Computed values

P diffusion along the Σ3(112)[1-10] symmetric tilt GB in fcc Rh by RPBE (remark: the same calculation in r2SCAN missed its lab check) => solute segregation energy from the preferred site in bulk rhodium (negative for binding) -1.41 eV
Ar diffusion along the coincidence interface of Rh(111) with Al-terminated α-Al2O3(0001), matched at 3:1 surface cells, rotated by 30°, Al2O3 strained by -2.2% and -2.2% by RPBE (remark: the same calculation in r2SCAN missed its lab check; an idealized interface; the cell's two interfaces act on each other across the thin layer) => solute segregation energy from the preferred site in bulk rhodium (negative for binding) -2.71 eV